Computed values

Crystal  Symmetry  Functional  Remark  Result
LiSr2AgSb2  P-6m2  AM05  doubtful: the gap is so narrow that the bands may be inverted  hole conductivity effective mass (directional harmonic mean) 0.092 m_0
LaHI2  R3m, #160  LDA  -  hole conductivity effective mass (directional harmonic mean) 1.441 m_0
ordered Al0.25In0.75Te  I422, #97  HISS  -  hole conductivity effective mass (directional harmonic mean) 0.257 m_0
Li-Sc-Au-In compound LiScAuIn  F-43m, #216  r²SCAN  -  hole conductivity effective mass (directional harmonic mean) 0.350 m_0
Rb2P3N3  Fmmm, #69  r2SCAN+D3(BJ)-ATM  doubtful  hole conductivity effective mass (directional harmonic mean) 0.451 m_0
ordered Ba0.75Sr0.25CaSn  Pm, #6  GLLB-SC  -  hole conductivity effective mass (directional harmonic mean) 0.413 m_0
Li4SSe  R-3m  EV93  -  hole conductivity effective mass (directional harmonic mean) 0.719 m_0
ordered Ba0.5Sr1.5MgAs1.5P0.5  Cm, #8  r²SCAN  -  hole conductivity effective mass (directional harmonic mean) 0.506 m_0; max. Γ phonon freq. (computed cell) 292.0 cm-1; energy of mixing ΔE_mix (reference states: BaSr3Mg2As4 and BaSr3Mg2P4, both in space group Cm) -2.731 meV atom⁻¹
MgSbTe2Br  C2/m  TASK  -  hole conductivity effective mass (directional harmonic mean) 0.598 m_0
calcium magnesium telluride CaMgTe2  Cmcm, #63  PBEsol  -  hole conductivity effective mass (directional harmonic mean) 0.298 m_0
AgAuCuSbS4  P222, #16  MGGAC  -  hole conductivity effective mass (directional harmonic mean) 0.690 m_0
TiSiC2  R3m, #160  LDA  doubtful  hole conductivity effective mass (directional harmonic mean) 1.754 m_0
ordered Cs1.5Li1.5Bi  R-3m, #166  r²SCAN  -  hole conductivity effective mass (directional harmonic mean) 1.259 m_0
CsScGeBr6  P312, #149  PBEsol  doubtful  hole conductivity effective mass (directional harmonic mean) 5.819 m_0
LiAlSe2O8  C2/m, #12  rMS-RPBEl  doubtful: it relaxed to a cell whose proportions differ from the given one's by over 8%  hole conductivity effective mass (directional harmonic mean) 2.332 m_0
Te4AsP3I4  P3m1  LDA  -  hole conductivity effective mass (directional harmonic mean) 0.358 m_0; max. Γ phonon freq. (computed cell) 303.6 cm-1; energy of mixing ΔE_mix (reference states: TeAsI and TePI, both in space group P3m1) 2.212 meV atom⁻¹
CaZn3SSe3  P3m1, #156  PBEsol  -  hole conductivity effective mass (directional harmonic mean) 0.548 m_0
ordered CuIn0.5Al0.5S0.5Se1.5  P1, #1  HLE17  -  hole conductivity effective mass (directional harmonic mean) 0.590 m_0
Sc2MgSe4  R3m  r2SCAN+D3(BJ)-ATM  -  hole conductivity effective mass (directional harmonic mean) 0.441 m_0
Sr4PBiO  I4mm, #107  HSE06  doubtful  hole conductivity effective mass (directional harmonic mean) 0.326 m_0
LiYAuIn  F-43m  LDA  doubtful: the gap is so narrow that the bands may be inverted  hole conductivity effective mass (directional harmonic mean) 0.284 m_0
K2TlPO4  Imm2, #44  AM05  doubtful  hole conductivity effective mass (directional harmonic mean) 1.376 m_0
Mg4ZnO5  I4/m  vdW-DF3-opt2  doubtful  hole conductivity effective mass (directional harmonic mean) 2.390 m_0
LiZn2AlSe4  I-42m  PBEsol  -  hole conductivity effective mass (directional harmonic mean) 0.432 m_0; VRH shear modulus G 22.83 GPa; E_Hill 59.75 GPa; C11 71.15 GPa; C12 40.39 GPa